First-principles data

DFT-PBEsol run on YZr₂Ga, thin (110)-oriented layer, thickness t ≈ 8 Å (ordered-cell indices), Ta substitution at the outermost Zr sites finished: average nearest-neighbor distance = 2.798 angstrom, geometric thickness (center to center of the outermost atoms) = 7.151 angstrom, d_NN between a substituted site and the rest of the film = 2.574 angstrom
DFT-r2SCAN run on ordered YAs₀.₂Sb₀.₈ (0 0 1) surface (space group I4/mmm), 15.1 Å thick film finished: average nearest-neighbor distance = 2.995 angstrom, slab thickness between the outermost nuclei = 12.39 angstrom, min. internuclear distance = 2.932 angstrom
DFT-r2SCAN run on SrMg₂Rh (0 0 1) surface (space group Cmcm), 8.0 Å thick film finished: average nearest-neighbor distance = 2.773 angstrom, slab thickness between the outermost nuclei = 6.870 angstrom, min. internuclear distance = 2.661 angstrom
DFT-r2SCAN run on Ba₂MgAu (1 1 0) surface (space group P4/mmm), 5.7 Å thick film finished: average nearest-neighbor distance = 3.278 angstrom, slab thickness between the outermost nuclei = 3.177 angstrom, min. internuclear distance = 3.230 angstrom
DFT-PBEsol run on Sc₂FeCo₃ (101̄0) surface (space group P6₃/mmc), 4.2 Å thick film finished: average nearest-neighbor distance = 2.427 angstrom, slab thickness between the outermost nuclei = 2.940 angstrom, min. internuclear distance = 2.227 angstrom
DFT-r2SCAN run on Ag₃Cu₂ (1 1 0) surface (space group P4mm), 4.0 Å thick film finished: average nearest-neighbor distance = 2.602 angstrom, slab thickness between the outermost nuclei = 2.620 angstrom, min. internuclear distance = 2.435 angstrom
DFT-r2SCAN run on Ru2RhAl3 (space group P4/mmm), (110) surface, 4.2 Å film finished: average nearest-neighbor distance = 2.523 angstrom, slab thickness between the outermost nuclei = 2.102 angstrom, min. internuclear distance = 2.519 angstrom
DFT-r2SCAN run on BaB₆ (3 1 1) surface (space group Pm3̄m), 5.1 Å thick film finished: average nearest-neighbor distance = 1.852 angstrom, slab thickness between the outermost nuclei = 4.551 angstrom, min. internuclear distance = 1.606 angstrom
DFT-r2SCAN run on YCoAl₂ (0 0 1) surface (space group Cmcm), 10.5 Å thick film finished: average nearest-neighbor distance = 2.480 angstrom, slab thickness between the outermost nuclei = 9.422 angstrom, min. internuclear distance = 2.354 angstrom
DFT-PBEsol run on Ba₄InO, thin (001)-oriented layer, thickness t ≈ 9 Å (ordered-cell indices), Pb substitution at the outermost Ba sites finished: average nearest-neighbor distance = 2.630 angstrom, geometric thickness (center to center of the outermost atoms) = 7.373 angstrom, d_NN between a substituted site and the rest of the film = 3.056 angstrom
DFT-r2SCAN run on VCu₂ (101̄0) surface (space group P6/mmm), 17.9 Å thick film finished: average nearest-neighbor distance = 2.397 angstrom, slab thickness between the outermost nuclei = 16.77 angstrom, min. internuclear distance = 2.395 angstrom
DFT-r2SCAN run on LaRu₂Sb₂ (1 0 1) surface (space group I4/mmm), 4.1 Å thick film finished: average nearest-neighbor distance = 2.630 angstrom, slab thickness between the outermost nuclei = 3.630 angstrom, min. internuclear distance = 2.507 angstrom
r2SCAN+D3(BJ) run on TaSn₃S₆Se₂ (space group Pm), freestanding sheet, 2-layer stack finished: average nearest-neighbor distance = 2.539 angstrom, geometric thickness (center to center of the outermost atoms) = 9.198 angstrom, avg. interlayer spacing = 6.013 angstrom
DFT-r2SCAN run on CaAs₂ (0 1 0) surface (space group P2₁/m), 3.8 Å thick film finished: average nearest-neighbor distance = 2.546 angstrom, slab thickness between the outermost nuclei = 2.155 angstrom, min. internuclear distance = 2.371 angstrom
DFT-HSE06 run on K₂CdCl₄ (1 0 0) surface (space group C2/m), 22.9 Å thick film finished: average nearest-neighbor distance = 2.773 angstrom, slab thickness between the outermost nuclei = 20.96 angstrom, min. internuclear distance = 2.546 angstrom
DFT-r2SCAN run on MoCo₂Al (1 1 0) surface (space group P4/mmm), 7.6 Å thick film finished: average nearest-neighbor distance = 2.430 angstrom, slab thickness between the outermost nuclei = 6.121 angstrom, min. internuclear distance = 2.365 angstrom
DFT-r2SCAN run on SrLa₂Sn₂ (1 0 0) surface (space group P4/mbm), 13.5 Å thick film finished: average nearest-neighbor distance = 3.253 angstrom, slab thickness between the outermost nuclei = 11.86 angstrom, min. internuclear distance = 3.145 angstrom
DFT-PBEsol run on Sn₂Se₃ (101̄1) surface (space group R3̄c), 8.7 Å thick film finished: average nearest-neighbor distance = 2.659 angstrom, slab thickness between the outermost nuclei = 7.662 angstrom, min. internuclear distance = 2.553 angstrom
DFT-r2SCAN run on Mg4PdAl (space group I422), (100) surface, 10.1 Å film finished: average nearest-neighbor distance = 2.693 angstrom, slab thickness between the outermost nuclei = 8.519 angstrom, min. internuclear distance = 2.593 angstrom
DFT-HSE06 run on ordered In₀.₂Al₀.₈P₀.₄As₀.₆ (0 1 0) surface (space group Cm), 8.0 Å thick film finished: average nearest-neighbor distance = 2.388 angstrom, slab thickness between the outermost nuclei = 6.593 angstrom, min. internuclear distance = 2.319 angstrom
DFT-PBEsol run on Co₃Cu, thin (112̄0)-oriented layer, thickness ≈ 7 Å, indexed as {110} in the underlying cubic cell, Ag substituted for the outermost Cu finished: average nearest-neighbor distance = 2.375 angstrom, geometric thickness (center to center of the outermost atoms) = 6.757 angstrom, d_NN between a substituted site and the rest of the film = 2.596 angstrom
DFT-r2SCAN run on YFe6Si6 (space group P6/mmm), (10-11) surface, 3.7 Å film finished: average nearest-neighbor distance = 2.444 angstrom, slab thickness between the outermost nuclei = 2.493 angstrom, min. internuclear distance = 2.397 angstrom
DFT-PBEsol run on Fe3PtPd2 (space group Pmmm), (110) surface, 6.5 Å film finished: average nearest-neighbor distance = 2.585 angstrom, slab thickness between the outermost nuclei = 4.324 angstrom, min. internuclear distance = 2.569 angstrom
DFT-HSE06 run on MgHgZnTe3 (space group Cm), (010) surface, 6.7 Å film finished: average nearest-neighbor distance = 2.679 angstrom, slab thickness between the outermost nuclei = 4.992 angstrom, min. internuclear distance = 2.589 angstrom
DFT-r2SCAN run on Y₃Pt₂AgIn₃ (101̄0) surface (space group P6̄2m), 13.3 Å thick film finished: average nearest-neighbor distance = 2.855 angstrom, slab thickness between the outermost nuclei = 11.79 angstrom, min. internuclear distance = 2.813 angstrom
r2SCAN+D3(BJ) run on Pd₅BiSe₂ (space group I4/mmm), freestanding sheet, 2-layer stack finished: average nearest-neighbor distance = 2.570 angstrom, geometric thickness (center to center of the outermost atoms) = 15.38 angstrom, avg. interlayer spacing = 8.692 angstrom
DFT-r2SCAN run on Ru₂PtNiAl₄ (1 1 0) surface (space group P4mm), 8.5 Å thick film finished: average nearest-neighbor distance = 2.497 angstrom, slab thickness between the outermost nuclei = 6.493 angstrom, min. internuclear distance = 2.358 angstrom
DFT-r2SCAN run on TaW₅ (1 1 0) surface (space group C2/m), 9.0 Å thick film finished: average nearest-neighbor distance = 2.636 angstrom, slab thickness between the outermost nuclei = 7.646 angstrom, min. internuclear distance = 2.558 angstrom
DFT-r2SCAN run on Ru₄RhPt₃ (1 1 0) surface (space group P4mm), 7.6 Å thick film finished: average nearest-neighbor distance = 2.575 angstrom, slab thickness between the outermost nuclei = 5.778 angstrom, min. internuclear distance = 2.494 angstrom
DFT-PBEsol run on L21 DyAu₂In (1 1 0) surface, 9.8 Å thick film finished: average nearest-neighbor distance = 2.941 angstrom, slab thickness between the outermost nuclei = 7.435 angstrom, min. internuclear distance = 2.924 angstrom
DFT-r2SCAN run on TiRu₅Si₄ (1 1 0) surface (space group P4/mmm), 8.3 Å thick film finished: average nearest-neighbor distance = 2.472 angstrom, slab thickness between the outermost nuclei = 6.630 angstrom, min. internuclear distance = 2.407 angstrom
DFT-r2SCAN run on PdCu₅Zn₆ (0 1 0) surface (space group Cmmm), 11.4 Å thick film finished: average nearest-neighbor distance = 2.544 angstrom, slab thickness between the outermost nuclei = 9.721 angstrom, min. internuclear distance = 2.497 angstrom